Simulation summary

DFT (r2SCAN) predicts that an O atom (bonded to 2 In and 1 Zn at 1.93 to 2.12 Å) in amorphous 4:1:1 indium-gallium-zinc oxide (melt-quench model no. 7, without defects) (remark: such values missed their lab check; a learned potential made the glass) has a quadrupole coupling C_Q of ¹⁷O of 3.69 MHz and a field-gradient asymmetry η of 0.21.

r2SCAN with HSE06 band edges predicts that interstitial Ni in Al8SbAs7 (F-43m) (an ordered alloy) (remark: a lower state may be missing) has a highest stable charge of 1 e and a lowest stable charge of 0.00 e.

DD-PBE0 on r2SCAN geometries predicts that an Mn atom inserted into amorphous Si3N4 (charge 0 e, most stable site in each amorphous cell, cell-averaged) (remark: not checked against measurements; a learned potential made the glass; the guest binds to a flaw of the glass in some cells; this method may prefer other sites) has a solution energy (against a free Mn atom) of -2.65 eV.

hybrid DFT (HSE06) predicts that Ti_Hf-C_O in monoclinic HfO2 (#14) (charge -1, spin 1/2, on the O site with 4 Hf at a mean 2.20 Å, about C1 symmetry, nucleus: Hf with 6 O at 2.03 to 2.28 Å and 1 C at 2.25 Å, 2.25 Å from the atom with the most spin) (remark: hardly checked against measurements for such a metal; this charge is never the stable one; the isotropic part lacks core polarization) has a principal ¹⁷⁷Hf hyperfine value (smallest in size) of 24.6 MHz, a principal ¹⁷⁷Hf hyperfine value (middle in size) of 26.6 MHz and a principal ¹⁷⁷Hf hyperfine value (largest in size) of 38.9 MHz.

DFT (r2SCAN) gives a Zn atom (bonded to 4 O; 2.76 Å from the defect) at an O vacancy holding two H (charge +2; as one H on metal and a hydroxyl; the missing O was bonded to 1 In, 1 Ga and 1 Zn; nearest metals Ga at 2.1 Å, Zn at 2.2 Å, In at 2.7 Å, Ga at 2.8 Å and Zn at 3.1 Å) in amorphous 1:4:1 indium-gallium-zinc oxide (remark: not checked against measurements; a learned potential made the glass; without the cell's charged background, about 0.2 eV higher per unit of positive charge; with the core hole its sign may differ) an initial-state Zn 1s binding-energy shift (relative to its element's mean in the defect-free film) of -0.04 eV and an initial-state Zn 1s binding-energy shift (relative to the same atom without the defect) of 0.48 eV.

DFT (r2SCAN) predicts that the C-F pair (interstitial C and F off-centre on a vacant Rh site) in Rh (#225) (pair at 2.52 Å in a cell of 108 lattice sites, no bridging host atoms, 5 Rh in the first shell of C, 4 in that of F) (remark: not checked against measurements; may include binding to the vacancy beside F) has a binding energy (positive if they attract) of 0.438 eV.

rev-vdW-DF2//r2SCAN+rVV10 predicts that the reaction H(g) → H(surface) on initially bare Si0.5Ge0.5(100), with buckled dimers (p(2×2)), after adsorbing 1.6 H per nm² (1.23 nm² cell) (remark: r2SCAN+rVV10 missed its lab check on metals; one random arrangement of the alloy) has a mean reaction energy (from zero up to this coverage) of -3.04 eV.

rev-vdW-DF2 predicts that an adatom of Cl on free-standing puckered monolayer GeSe (remark: a carrier spreads over the cell; its spin or shape changed in this method; not checked against measurements) has a formation energy when neutral (from Cl2 gas) of -1.12 eV.